MnRh2Ga (space group Fm-3m, #225)
functional: r2SCAN
elastic constant C12: 149.1 GPa
elastic constant C44: 115.4 GPa
largest spin moment on one atom: 3.815 μB
Poisson's ratio (Hill average): 0.293
longitudinal speed of sound in a polycrystal: 5.632 km/s
transverse speed of sound in a polycrystal: 3.045 km/s

Sn2TiO4 (space group P42/mbc, #135), +4.5% biaxial strain in the (001) plane
functional: r2SCAN
electron effective mass: 1.11 m_e

Ag4Cu3Al (space group I4/mmm, #139), on the lattice of Pt4Cu3Al
functional: r2SCAN
density of states within about 0.2 eV of the Fermi level: 0.287 states/eV per atom

TaRu2Ni3Al4 (space group P4mm)
functional: PBEsol
reflectance at 589 nm: 48.08 %
refractive index at 589 nm: 2.941
extinction coefficient at 589 nm: 2.670
refractive index at 193 nm: 1.774
extinction coefficient at 193 nm: 2.333